orthorhombic Zr4TiPb3 [Cmcm] by PBE -> largest atomic moment 0.22 μB, magnetisation 0.02 T, size of the spin polarisation at Fermi level 15 %, lead of parallel spins over the best other order 0.3 meV per magnetic atom
trigonal manganese fluorosilicate [P-31c] by r2SCAN+U -> largest atomic moment 4.31 μB, magnetisation 0.00 T, lead of parallel spins over the best other order -1 meV per magnetic atom
hexagonal Ba2CrRuO6 [P63mc] by PBE+U -> largest atomic moment 2.26 μB, magnetisation 0.00 T, lead of parallel spins over the best other order -271 meV per magnetic atom
Fe5PdN4 [P-4m2] by r2SCAN -> largest atomic moment 3.06 μB, magnetisation 0.33 T, size of the spin polarisation at Fermi level 15 %, lead of parallel spins over the best other order -116.2 meV per magnetic atom
monoclinic PbMnI4 [P2/m] by r2SCAN+rVV10 -> largest atomic moment 4.57 μB, magnetisation 0.00 T, lead of parallel spins over the best other order -2 meV per magnetic atom
trigonal NaInV2Cl6 [P312] by r2SCAN -> largest atomic moment 2.49 μB, magnetisation 0.00 T, lead of parallel spins over the best other order -1 meV per magnetic atom
wurtzite MnTe [P63mc] by r2SCAN+rVV10 -> largest atomic moment 4.34 μB, magnetisation 0.00 T, lead of parallel spins over the best other order -100.3 meV per magnetic atom [experimental value: MnTe (NiAs type, P63/mmc): ordered moment 5 μB (for Mn)]
K2CuFeO4 [R-3m] by r2SCAN+U (remark: the magnetic order is undecided) -> largest atomic moment 4.04 μB, magnetisation 0.36 T, lead of parallel spins over the best other order -1 meV per magnetic atom
monoclinic cobaltic oxide [C2/m] by r2SCAN+rVV10 -> largest atomic moment 2.54 μB, magnetisation 0.00 T, lead of parallel spins over the best other order -127 meV per magnetic atom
Ba4Cu3WO12 [R-3m] by r2SCAN -> largest atomic moment 0.95 μB, magnetisation 0.00 T, lead of parallel spins over the best other order -18 meV per magnetic atom
monoclinic CsVTe2 [C2/m] by r2SCAN+rVV10 (remark: the magnetic order is undecided) -> largest atomic moment 2.03 μB, magnetisation 0.00 T, lead of parallel spins over the best other order -0.4 meV per magnetic atom
orthorhombic RbCoO2 [Cmcm] by r2SCAN -> largest atomic moment 1.57 μB, magnetisation 0.00 T, lead of parallel spins over the best other order -114 meV per magnetic atom
Fe2CoZnC [P4/mmm] by PBE -> largest atomic moment 1.33 μB, magnetisation 0.71 T, size of the spin polarisation at Fermi level 61 %, lead of parallel spins over the best other order 39 meV per magnetic atom
hexagonal BaAgSn [P63/mmc] by r2SCAN -> largest atomic moment 0.05 μB, magnetisation 0.03 T, size of the spin polarisation at Fermi level 60 %
rhombohedral BaLaMn2O6 [R-3] by PBE+U -> largest atomic moment 4.01 μB, magnetisation 0.35 T, lead of parallel spins over the best other order -11 meV per magnetic atom [experimental value: BaLaMn2O6 (A-site ordered perovskite, tetragonal, P4/mmm): saturation moment per atom 0.6 μB (in 5 T field, magnetization)]
monoclinic Th2Mn3Fe [C2] by r2SCAN -> largest atomic moment 3.65 μB, magnetisation 0.00 T, size of the spin polarisation at Fermi level 0.0 %, lead of parallel spins over the best other order -19 meV per magnetic atom
rhombohedral Co2Mn3CrO8 [R-3m] by r2SCAN -> largest atomic moment 3.49 μB, magnetisation 0.72 T, size of the spin polarisation at Fermi level 100 %, lead of parallel spins over the best other order -154 meV per magnetic atom
monoclinic EuYScZrO6 [P21] by r2SCAN (remark: the magnetic order is undecided) -> largest atomic moment 6.64 μB, magnetisation 0.63 T, lead of parallel spins over the best other order 0.0 meV per magnetic atom
triclinic Cu3Ti3I14 [P1] by r2SCAN+rVV10 (remark: the magnetic order is undecided) -> largest atomic moment 0.91 μB, magnetisation 0.02 T, lead of parallel spins over the best other order 0.0 meV per magnetic atom
CaNi2PtO6 [C2] by r2SCAN (remark: the magnetic order is undecided) -> largest atomic moment 0.90 μB, magnetisation 0.00 T, lead of parallel spins over the best other order -0.3 meV per magnetic atom
orthorhombic CoRuO4 [Cmmm] by r2SCAN -> largest atomic moment 0.36 μB, magnetisation 0.00 T, size of the spin polarisation at Fermi level 0.0 %, lead of parallel spins over the best other order -14 meV per magnetic atom
triclinic Na5CoO4F2 [P-1] by HSE06 -> largest atomic moment 3.00 μB, magnetisation 0.00 T, lead of parallel spins over the best other order -25 meV per magnetic atom
monoclinic Fe2NiIrPt [Cm] by r2SCAN -> largest atomic moment 3.21 μB, size of the spin polarisation at Fermi level 24 %, lead of parallel spins over the best other order 10 meV per magnetic atom
EuSiSe3 [P21] by r2SCAN+rVV10 -> largest atomic moment 6.89 μB, magnetisation 0.59 T, lead of parallel spins over the best other order 1 meV per magnetic atom
BaCrPa2CN4 [Immm] by r2SCAN -> largest atomic moment 1.42 μB, magnetisation 0.14 T, size of the spin polarisation at Fermi level 24 %, lead of parallel spins over the best other order 7.4 meV per magnetic atom
rhombohedral UIrO6 [R-3] by r2SCAN -> largest atomic moment 0.89 μB, magnetisation 0.00 T, size of the spin polarisation at Fermi level 0.0 %, lead of parallel spins over the best other order -127 meV per magnetic atom
Mn3Ni2Si [Fd-3m] by r2SCAN (remark: the magnetic order is undecided) -> largest atomic moment 3.75 μB, magnetisation 0.65 T, size of the spin polarisation at Fermi level 15 %, lead of parallel spins over the best other order -1 meV per magnetic atom
rhombohedral MnPdF6 [R-3] by r2SCAN -> largest atomic moment 2.37 μB, magnetisation 0.12 T, lead of parallel spins over the best other order -16.2 meV per magnetic atom
KVSb [P4/nmm] by r2SCAN (remark: the magnetic order is undecided) -> largest atomic moment 2.68 μB, magnetisation 0.39 T, size of the spin polarisation at Fermi level 100 %, lead of parallel spins over the best other order 1 meV per magnetic atom
tetragonal Fe2SbO6 [P-421m] by r2SCAN -> largest atomic moment 3.86 μB, magnetisation 0.00 T, lead of parallel spins over the best other order -85 meV per magnetic atom
hexagonal Th3USb5 [P63/mcm] by r2SCAN+rVV10 -> largest atomic moment 2.46 μB, magnetisation 0.00 T, size of the spin polarisation at Fermi level 0.0 %, lead of parallel spins over the best other order -7.4 meV per magnetic atom
monoclinic Mn2Al3Si [C2] by PBE -> largest atomic moment 0.72 μB, magnetisation 0.15 T, size of the spin polarisation at Fermi level 100 %, lead of parallel spins over the best other order 3 meV per magnetic atom